Within rev-vdW-DF2, MoWSeSTe2 in P3m1, No. 156 (-0.8% strain applied along the [11-20] axis) is found to have a ⟨ε_⊥⟩ of 0.150 %. Within PBEsol, AlGaSb2 in R3m, No. 160 (-1.5% strain applied along the [11-20] axis) is found to have a ⟨ε_⊥⟩ of 0.371 %. Within PBEsol, B6O in R-3m (-1.6% uniaxial strain along [1-100]) is found to have a ⟨ε_⊥⟩ of 0.257 %. Bi2Te2Se in R3m, No. 160 (+1.6% strain applied along the [1-100] axis) was studied in PBE+D3(BJ), where its ⟨ε_⊥⟩ equals -0.533 %. Within PBE, Sn5S2Se3 in R-3m, No. 166 (-2% strain applied along the [100] axis) is found to have a ⟨ε_⊥⟩ of 0.630 %. ZnMgO2 in P3m1, No. 156 (-1% strain applied along the [1-100] axis) was studied in PBE, where its ⟨ε_⊥⟩ equals 0.350 %. CoFe in R-3m (+1.5% uniaxial strain along [0001]) was studied in PBEsol, where its ⟨ε_⊥⟩ equals -0.447 %. Within PBE, PdCo in R-3m, No. 166 (+2.25% strain applied along the [0001] axis) is found to have a ⟨ε_⊥⟩ of -0.487 %. HfTi3AlN3 in P-3m1 (+1% uniaxial strain along [0001]) was studied in LDA, where its ⟨ε_⊥⟩ equals -0.222 %. Cu2CdTiTe4 in I-42m (+1% uniaxial strain along [110]) was studied in PBE, where its ⟨ε_⊥⟩ equals -0.355 %. Within PBE+D3(BJ), In3GaTe2Se2 in P3m1 (-0.8% uniaxial strain along [11-20]) is found to have a ⟨ε_⊥⟩ of 0.192 %. ScNbCS in R3m (-0.8% uniaxial strain along [0001]) was studied in r2SCAN, where its ⟨ε_⊥⟩ equals 0.187 %. Within r2SCAN, Ba3BPO7 in P63mc, No. 186 (+0.75% strain applied along the [0001] axis) is found to have a ⟨ε_⊥⟩ of -0.164 %. Within PBEsol, GaInN2 in R3m, No. 160 (+1% strain applied along the [0001] axis) is found to have a ⟨ε_⊥⟩ of -0.235 %. Within r2SCAN, Ti4HfN5 in I4/m, No. 87 (+1% strain applied along the [001] axis) is found to have a ⟨ε_⊥⟩ of -0.174 %. Within PBEsol, CoIr2Ru2 in R3m, No. 160 (+4.5% strain applied along the [0001] axis) is found to have a ⟨ε_⊥⟩ of -0.666 %. Within PBEsol, NbTa4HfC6 in P3m1, No. 156 (-2.4% strain applied along the [11-20] axis) is found to have a ⟨ε_⊥⟩ of 0.598 %. Within PBEsol, HfTa5C6 in P-3m1 (-1.2% uniaxial strain along [0001]) is found to have a ⟨ε_⊥⟩ of 0.312 %. Within r2SCAN, Pt5La in P6/mmm, No. 191 (-0.8% strain applied along the [1-100] axis) is found to have a ⟨ε_⊥⟩ of 0.261 %. Within PBEsol, GaSrLiP2 in I-4m2, No. 119 (+2% strain applied along the [110] axis) is found to have a ⟨ε_⊥⟩ of -0.534 %. Ga2In3P4As in R3m, No. 160 (-1.5% strain applied along the [0001] axis) was studied in PBE, where its ⟨ε_⊥⟩ equals 0.330 %. 2H-MoTe2 in P63/mmc (+3.6% uniaxial strain along [1-100]) was studied in rVV10, where its ⟨ε_⊥⟩ equals -0.811 %. Within PBE, β-PbO2 in P42/mnm, No. 136 (-1% strain applied along the [001] axis) is found to have a ⟨ε_⊥⟩ of 0.472 %. Nb2TiHfC2N2 in P3m1, No. 156 (-1% strain applied along the [11-20] axis) was studied in r2SCAN, where its ⟨ε_⊥⟩ equals 0.219 %. Within PBEsol, GeSiO4 in I41md, No. 109 (+0.5% strain applied along the [110] axis) is found to have a ⟨ε_⊥⟩ of -0.157 %. Within PBE, ZrHfN2 in P-6m2, No. 187 (+3.6% strain applied along the [0001] axis) is found to have a ⟨ε_⊥⟩ of -0.630 %. ZnCdTe2 in P-4m2, No. 115 (-0.8% strain applied along the [001] axis) was studied in PBE, where its ⟨ε_⊥⟩ equals 0.301 %. Within r2SCAN, Sn2Ba3 in P43212, No. 96 (-0.5% strain applied along the [001] axis) is found to have a ⟨ε_⊥⟩ of 0.139 %. Al3Zr3C5 in P63/mmc, No. 194 (-1.5% strain applied along the [1-100] axis) was studied in PBE, where its ⟨ε_⊥⟩ equals 0.326 %. PbSiGe2 in R3m, No. 160 (+1.6% strain applied along the [0001] axis) was studied in PBE, where its ⟨ε_⊥⟩ equals -0.328 %. 14H-SiC (+1.6% strain applied along the [11-20] axis) was studied in PBEsol, where its ⟨ε_⊥⟩ equals -0.248 %. ScLaPbO4 in I4mm, No. 107 (+3% strain applied along the [001] axis) was studied in PBEsol, where its ⟨ε_⊥⟩ equals -1.199 %.